r2SCAN run on Y3Pd2Au [Cmmm] finished: absorption of a small sphere in water (400 to 700 nm) = 34 μm²/μm³, absorption of a small sphere in water (700 to 1350 nm) = 8.6 μm²/μm³
r2SCAN run on Na2LiRhH6 [P-3m1] finished: volume = 11.5 Å³/atom
r2SCAN+rVV10 run on RbLiMnSe2 [I-4m2] finished: nearest neighbours (Li–Se) = 2.54 Å, nearest neighbours (Mn–Se) = 2.54 Å, nearest neighbours (Rb–Se) = 3.62 Å
r2SCAN+rVV10 run on CdZnSe2 [P3m1] finished: electrons per atom (filled shells, Cd 4d) = 10, band centre from the valence band top (filled shells, Cd 4d) = -8.00 eV, electrons per atom (filled shells, Zn 3d) = 10, band centre from the valence band top (filled shells, Zn 3d) = -6.51 eV, electrons per atom (filled shells, Se 4p) = 5.2, band centre from the valence band top (filled shells, Se 4p) = -2.36 eV